When the chromium zirconium niobium oxide CrZrNbO6 (P4_2nm) is calculated with DFT-HSE06, the calculated E_g is 3.65 eV.